First-principles data

Task: estimate the r2SCAN+rVV10 result for a surface O atom (bonded to Al, and to B of the adsorbate; 0.1 Å below the adsorbate-free surface's top heavy atom) beside intact adsorbed BCl3 on (10-10)-oriented AlN whose outermost Al atoms each carry one OH and whose outermost N atoms each carry one H (adsorbed at an areal density of 1.08/nm²) (remark: the surface is metastable, as it has a lower form; a bond of the surface opens).
Answer: O–Al bond length 1.71 Å and d(O–B_ads) 1.37 Å